Calculated properties

r²SCAN run on Na3LuCl6 in R-3, (10-10) surface, 8.1 Å film finished: conduction band minimum below the vacuum level = 1.89 eV
HSE run on K4LiAg3Ti2S8 in P1, no. 1 finished: median energy of optical excitations = 5.929 eV
GGA-PBEsol run on BaSn2F5I in Pmma, no. 51, neutral vacant Ba site, supercell size: 36 atoms, reference: pure elements finished: E_f = 8.73 eV
DFT-LDA run on Co2Pt, (001) film, about 11 Å thick, with Fe for the outermost Co finished: calculated E_g = 0.00 eV